First-principles data

| Crystal | System | Functional | Remark | log10 of the rate constant from the adsorbed state in s⁻¹ at 250 °C |
|---|---|---|---|---|
| a-SiO₂ slab with 4.1 surface OH per nm² | reaction O-[C10H23Si]* + Hf(NMe2)4 → O-Hf(NMe2)3* + [C10H23Si]NMe2 (Hf(NMe2)4 = tetrakis(dimethylamido)hafnium) at a full inhibitor layer of (dimethylamino)dimethyl(octyl)silane (bound by SiMe2(nOct)(NMe2) + H* → SiC10H23* + C2H7N; 2.8 per nm²), 1.45 nm² supercell, gas pressure 10 Pa | transition-state theory on HSE06-D3(BJ)//r²SCAN+rVV10 | not checked against measurements; one patch of a glass that a learned potential made; the slab has a lower form; with estimated vibrations | -20.3 |
| a-HfO₂ slab with 6.7 surface OH per nm² | reaction O-[C3H9Si]* + ZrCl4 → O-ZrCl3* + [C3H9Si]Cl at a full inhibitor layer of (dimethylamino)trimethylsilane (bound by SiMe3(NMe2) + H* → SiC3H9* + C2H7N; 2.5 per nm²), 1.19 nm² supercell, gas pressure 10 Pa | transition-state theory on optB88-vdW//r²SCAN+rVV10 | not checked against measurements; one patch of a glass that a learned potential made; with estimated vibrations | 2.2 |